compound, symmetry, system, experimental value, theory, remark, calculated electronic band gap [eV]
Hf4Au4In3Ga, P-43m, -, -, HSE12, -, 0.7
CaRaSe2, "R-3m, rhombohedral", -, -, DD-r²SCANH, -, 3.5
B2PSb, R3m, at 12 GPa, -, PBEsol, doubtful: the gap is so narrow that the bands may be crossed or inverted, 0.1
Hf2YN3, "P-3m1, trigonal", -, -, HSE06, -, 0.0
Rh2Mo, "Cmcm, orthorhombic", -, "Rh2Mo (ε, hexagonal, P63/mmc): band gap 0 eV (a metal, no gap)", PBEsol, -, 0.0
AlIn2Sb3, "P3m1, trigonal", in the unit cell of In2GaSb3, -, HSE12, -, 1.1
ordered MgS0.8Se0.2, "R3m, rhombohedral", -, -, revPBE0, -, 4.5
Al3BN3P, "P3m1, trigonal", -, -, r²SCANh, -, 2.5
AlAu2Pt, "I-4m2, tetragonal", -, -, vdW-DF-C09, -, 0.0
LaGa3, Pmmn, -, -, HSE06, -, 0.0
Tl2AgKO2, "Cm, monoclinic", in the unit cell of KNaTl2O2, -, DD-RSH-CAM, -, 1.5
MoAl, P4/mmm, -, -, PBEsol+DMFT, -, 0.0
Mg3CaGe8, "R-3m, rhombohedral", -, -, HISS, -, 0.0
AlTiSb, "P4/nmm, tetragonal", -, -, HSE06, -, 0.0
Mo3TiSi2C6, "P3m1, trigonal", -, -, r²SCAN+rVV10, -, 0.0
TiCs2F4Cl2, "C2/m, monoclinic", under an applied pressure of 3 GPa, -, HISS, -, 5.5
Mo2Mn3Si, R-3m, on the lattice of Nb2Mn3Si, -, WC, -, 0.0
AgYSe2, "C2/m, monoclinic", (010)-plane biaxial strain: -0.5%, -, HSE06, -, 2.6
zirconium monogermanide, "Cmcm, orthorhombic", "(001) in-plane biaxial strain of +3%, no out-of-plane cell relaxation", "unstrained ZrGe (Pnma): band gap 0 eV (metallic, no gap)", HSE12, -, 0.0
Sn4Cr, "Im-3m, cubic", in the unit cell of CrAl4, -, HSE06, -, 0.0
HgZnPd4Ca4, "C2/m, monoclinic", -, -, HSE06, -, 0.0
3C-germanium carbide, -, -, -, HSE06, -, 2.4
A15 AuV3, "Pm-3n, cubic", in the unit cell of V3Ga, "unstrained AuV3 (A15, Pm-3n): band gap 0 eV (a metal, no gap)", PBEsol, -, 0.0
tetragonal PdO, P42/mmc, +1% uniaxial strain along [001], "unstrained PdO (P42/mmc): optical gap 0.6 eV (298 K, diffuse reflectance)", LDA, -, 0.0
Y4MgSe7, "Cm, monoclinic", "uniaxial [010] strain of +3%, laterally clamped", -, AM05, -, 0.7
AsTe2, "P2_1, monoclinic", -, -, r²SCAN+D3(BJ), doubtful: the gap is so narrow that the bands may be crossed or inverted, 0.1
SrBi2Ga2O7, R32, -, -, DD-r²SCANH, -, 5.6
BSeF, P3m1, -, -, DD-PBE0, -, 4.5
Sr2N2H, "C2/c, monoclinic", -, -, LDA, -, 0.0
In7PSb6, "I-4m2, tetragonal", -, -, SOGGA11, -, 0.0
AgNa2F3, "Immm, orthorhombic", -, -, HSE06, -, 3.3
tribarium diarsenide, "P-3m1, trigonal", -, -, LDA, doubtful: the gap is so narrow that the bands may be crossed or inverted, 0.0